First-principles data

We ran ωB97M-V//r2SCAN+rVV10 on octafluorocyclobutane adsorbed on bare monoclinic ZrO2(-111) (adsorbed without dissociation, 0.75/nm²) (remark: not checked against measurements) and found that its adsorption energy (negative if bound) is -0.66 eV.
We ran vdW-DF2 on TiCl₄ on the bare TaC(100) surface (adsorbed without dissociation, 0.78/nm²) (remark: the same calculation in r2SCAN+rVV10 missed its lab check) and found that its adsorption energy (negative if bound) is -3.37 eV.
We ran r2SCAN+rVV10//rev-vdW-DF2 on the SiBr₃CH₃ adsorbate on the Si termination of hexagonal MoSi₂(10-11) (remark: the same calculation in rev-vdW-DF2 missed its lab check) and found that its adsorption energy E_ads (negative = bound) is -0.57 eV and its formation energy with CH₄(g), SiH₄(g), HBr(g) and H₂(g) as reference species is -2.92 eV.
When NH₂ adsorbed on the Ir(111)(2×2)-O surface with O in fcc hollows at 1/4 ML (adsorbed without dissociation, 0.98/nm²) is calculated with RPBE (remark: not checked against measurements), the adsorption energy (negative if bound) is -2.11 eV.